DFT results

formula  space group  system  method  remark  result
NaCl-type PuSb(001)  -  6.2 Å thick film  r2SCAN  -  net magnetic moment μ 2.50 μB per atom
WAl5  P6322  substitutional zinc impurity at the tungsten site, site fraction 1/8  mBEEF  doubtful: it includes the strain energy of another functional's geometry  substitutional energy 2.13 eV
triclinic CuWO4  -  substitutional niobium impurity at the tungsten site, site fraction 1/4  r2SCAN+rVV10  not the ground state; doubtful: it includes the strain energy of another functional's geometry  substitutional energy -0.28 eV
ZrPdSb  Pnma  neutral palladium vacancy defect, calculated in a cell of 24 atoms  r2SCAN  -  average outward movement of the atoms coordinating the defect site -0.150 angstrom; max. displacement of host atoms 0.198 angstrom
Ni2Sn  P63/mmc  -  PBEsol  without LO-TO splitting  highest phonon wavenumber at q = 0 (without LO–TO splitting) 261 cm-1
Rh4Ni(001)  Immm  19.7 Å thick film  r2SCAN  -  work function Φ 4.72 eV
ScCu2O4  I41/a  neutral hydrogen interstitial defect, 28-atom supercell, elemental reference states  PBEsol  -  formation energy -0.13 eV
Ca2Pd4AgSb3  P-4m2  neutral Ag-on-Pd antisite (site 3 of 3), 30-atom cell  r2SCAN  -  average DOS within approximately ±0.4 eV of the Fermi level 0.400 states/eV per atom
MgLu3Rh3Cu2  Amm2  -  r2SCAN  -  formation enthalpy -0.60 eV atom⁻¹
Pb3S2Te(010)  C2/c  6.5 Å thick film  r2SCAN  -  work function Φ 4.47 eV
Ba2CaPd3Bi4  P-4m2  neutral palladium antisite on the bismuth site (site 2 of 3), 30-atom supercell, elemental reference states  PBEsol  -  formation energy 1.08 eV
ordered Hg0.375Zn0.625S0.5Se0.5  Pm  -  SCAN0  -  calculated max. energy gap near EF 2.162 eV; calculated HOMO-LUMO energy gap ΔEHL 2.162 eV
Ga3BN2P2  P3m1  (11-20) surface, 5.0 Å film  r2SCAN+SOC  doubtful: it includes the strain energy of another functional's geometry  surface energy per unit area 0.75 J/m^2
Mg5Zn2In  Fmmm  neutral magnesium vacancy defect (4-fold site), 32-atom supercell, elemental reference states  PBEsol  doubtful  formation energy 1.07 eV
V4C3  Cmmm  neutral vanadium vacancy defect (5-fold site), calculated in a cell of 28 atoms  HISS  -  average DOS within approximately ±0.4 eV of the Fermi level 0.369 states/eV per atom
ordered Mg0.5Hg0.5S(010)  Pna21  12.2 Å thick film  HSE06  -  average nearest-neighbor distance ⟨dNN⟩ 2.435 angstrom; z_max − z_min of the slab's atomic positions 10.57 angstrom; shortest interatomic distance d_min 2.358 angstrom
LaYScAlO6  R3  -  SevenNet-l3i5+D3(BJ) (machine-learned potential)  -  bulk modulus 148 GPa
Al4CO4  Cmc21  substitutional phosphorus impurity at the carbon site, site fraction 1/6  HSE06  doubtful: it includes the strain energy of another functional's geometry  substitutional energy 2.70 eV
YbAuSb(10-10)  P63mc  4.0 Å thick film  PBEsol  -  surface energy per unit area 0.93 J/m^2
Au2Cu2Sn3Bi(11-20)  P3m1  8.6 Å thick film  PET-MAD-S 1.6 (machine-learned potential)  -  surface energy per unit area 0.77 J/m^2
LiCaBi  Pnma  (001) surface, 12.6 Å film  PBEsol  -  surface energy per unit area 0.74 J/m^2
Ga5Ge(010)  Cmmm  17.9 Å thick film  LDA  -  calculated band-gap energy 0.00 eV
HfAg  -  (001) slab, ~13 Å thick, outermost Hf replaced by Ti  HSE06  -  net magnetic moment μ 0.44 μB per atom
Cd4SnS5  I4/mmm  (001) surface, 13.6 Å film  r2SCAN  -  average DOS within approximately ±0.2 eV of the Fermi level 0.114 states/eV per atom